Calculated properties

GaAlAsP (space group Pmm2), -1.2% biaxial strain in the (010) plane by r2SCAN+rVV10 => conduction-band effective mass 0.35 m0
Sc2SnTe4 (space group R-3m) by rev-vdW-DF2 (remark: doubtful) => conduction-band effective mass 1.30 m0
BiSbSe3, sheet by PBE+D3(BJ) => conduction-band effective mass 0.12 m0
CdHgPCl (space group Pmm2), -1.2% biaxial strain in the (010) plane by PBE+D3(BJ) => conduction-band effective mass 0.17 m0
Al3GaZn2O8 (space group Cm), +2.4% biaxial strain in the (100) plane by SCAN => conduction-band effective mass 0.31 m0
rock-salt RbF (space group Fm-3m) by GLLB-SC => conduction-band effective mass 0.54 m0
ZnMg3Se4 (space group P3m1) by r2SCAN meta-GGA => conduction-band effective mass 0.19 m0
Föppl-structure LiO by DFT-LDA => conduction-band effective mass 0.92 m0
AgCdPO4 (space group Cmcm), -1% biaxial strain in the (001) plane by GGA-PBE => conduction-band effective mass 0.33 m0
InGaSSe (space group Pm), +1.5% uniaxial strain along [100], other dimensions held by PBE+D3(BJ) => conduction-band effective mass 0.11 m0
Sc3Ga5N8 (space group P3m1) by r2SCAN meta-GGA => conduction-band effective mass 0.23 m0
Zn2SSe (space group P3m1) by GGA-PBE => conduction-band effective mass 0.13 m0
Li2AgAuPd2O4 (space group Pmm2) by PW91 (remark: doubtful) => conduction-band effective mass 0.85 m0
ZrGe3O8 (space group C2/m) by mBJ => conduction-band effective mass 0.39 m0
SrHfO3 (space group Amm2) by GGA-PBE (remark: doubtful) => conduction-band effective mass 0.53 m0
Li2AuCl3 (space group Cmcm) by GGA-PBEsol => conduction-band effective mass 0.59 m0
GeSi5N8 (space group Pm) by AM05 => conduction-band effective mass 0.49 m0
paraelectric NbLiO3, at 8 GPa by GGA-PBEsol => conduction-band effective mass 0.59 m0
Mg4PbSeTe4 (space group R3m) by DFT-LDA => conduction-band effective mass 0.65 m0
Ti2SnPbO6 (space group P4/mmm) by GGA-PBEsol (remark: doubtful) => conduction-band effective mass 0.65 m0
Al3Ga5N8 (space group Cm) by GGA-PBEsol => conduction-band effective mass 0.22 m0
TiSnCa2O6 (space group Amm2) by GGA-PBE => conduction-band effective mass 1.21 m0
MgZnSi2N4 (space group P21), +1.6% uniaxial strain along [100], other dimensions held by PBE+D3 => conduction-band effective mass 0.35 m0
GeSe, two-dimensional (2D) nanosheet by GGA-PBE (remark: doubtful) => conduction-band effective mass 0.20 m0